| Compound | Symmetry | Case | Method | Remark | Result |
|---|---|---|---|---|---|
| LaBrI$_2$ | - | sulfur incorporated on the bromine sublattice in a sheet, 1 in 8 | PBEsol+D3(BJ) | - | net spin magnetic moment per cell 1 μB; maximum local spin moment 0.665 μB |
| Ge$_{11}$Si | #1 | neutral vacant germanium site (site 2 of 6), 36-atom cell | DSH | - | net spin magnetic moment per cell 0.000 μB; maximum local spin moment 0.049 μB |
| yttrium bismuth chloride (YBiCl$_6$) | #5 | selenium incorporated on the chlorine sublattice (site 2 of 3), 1 in 24 | r2SCAN | - | net spin magnetic moment per cell 1 μB; maximum local spin moment 0.706 μB |
| barium vanadium oxide (BaV$_3$O$_8$) | #11 | manganese incorporated on the vanadium sublattice (site 1 of 3), 1 in 12 | HSE06 | - | net spin magnetic moment per cell 6 μB; maximum local spin moment 2.671 μB |
| zinc-blende beryllium polonide | #216 | neutral hydrogen in an interstitial position, 32-atom cell | rMS-RPBEl | - | net spin magnetic moment per cell 1 μB |
| AlBNP | P3m1 | Zn substituting for B, 1 in 9 | SCAN | doubtful: the moment doesn't fit the electron count, so bands are partly filled on this k-mesh | net spin magnetic moment per cell 0.555 μB; maximum local spin moment 0.047 μB |
| KIBr$_2$ | #166 | tellurium incorporated on the bromine sublattice, 1 in 14 | PBEsol+D3(BJ) | - | net spin magnetic moment per cell 1 μB; maximum local spin moment 0.295 μB |
| Ag2Bi2O2SSe | P4mm | P substituting for S, 1 in 4 | rVV10 | doubtful: the moment doesn't fit the electron count, so bands are partly filled on this k-mesh | net spin magnetic moment per cell 0.625 μB; maximum local spin moment 0.177 μB |
| yttrium scandium gallium nitride (YSc$_2$GaN$_4$) | #6 | neutral vacant nitrogen site (next to 1 Ga, 1 Sc and 2 Y), 32-atom cell | rev-vdW-DF2 | - | net spin magnetic moment per cell 0.998 μB; maximum local spin moment 0.159 μB |
| magnesium vanadium oxide (MgVO$_3$) | #63 | ruthenium incorporated on the vanadium sublattice, 1 in 6 | r2SCAN | - | net spin magnetic moment per cell 7 μB; maximum local spin moment 1.067 μB |
| Ga4Se3Te3 | Cm | neutral Ga-on-Te antisite (site 2 of 3), 30-atom cell | PBEsol | doubtful | net spin magnetic moment per cell 0.244 μB; maximum local spin moment 0.025 μB |
| ordered W$_{0.5}$Mo$_{0.5}$S$_2$ | #160 | aluminum incorporated on the molybdenum sublattice (site 2 of 2), 16.7% Al | LDA | doubtful | net spin magnetic moment per cell 0.001 μB; maximum local spin moment 0.000 μB |